First-principles data

According to r²SCAN, GaAlSb2 [Pmn21] has a heat of formation of -0.24 eV atom⁻¹. According to PBEsol, CoNiCuAl3 [P4mm] has a heat of formation of -0.52 eV atom⁻¹.